DFT results

When a Sn atom (in Cl3Sn; bonded to 3 Cl, and to Si of the surface) of reacted SnCl4 (split into Cl3Sn (on Si) and Cl (on Si)) on OH/H-terminated Si(100)-(2×1) (one of each per dimer, all OH on the same side of the dimer row) (adsorption density 0.85 nm⁻²) is calculated with r²SCAN on r²SCAN+rVV10 geometries (remark: the surface is metastable, as it has a lower form; other products may be lower; less sure, as electrons probably drifted into a level that the hole pulls down), the Bader charge of Sn (with the core hole, counting its charge) is 1.50 e and the adsorbate's gain of Bader electrons with the core hole (which overstates the charge transfer) is 0.51.
When tin hopping between interstitial positions in Nb4N3 (I4/mmm) is calculated with DFT (r2SCAN), the Bader charge of Sn (at the transition state) is -0.62 e, the magnetic moment of Sn (at the transition state) is 0 μB, the relaxation volume (at the transition state) is 29.2 Å³, the shortest Sn-Nb distance (at the transition state) is 2.50 Å and the shortest Sn-N distance (at the transition state) is 3.01 Å.